Co₂CdBa₃O₆ (space group C2)
functional: Boltzmann equation in r²SCAN+U
remark: without scattering by spins
κ_lat anisotropy ratio (max/min) at 300 K from BTE calculations using r2SCAN with a Hubbard U correction: 1.14
κ_lat along the lowest-conductivity axis (T = 300 K, BTE, r²SCAN+U): 1.22 W/mK
average κ_lat (r2SCAN+U, 300 K): 1.34 W/mK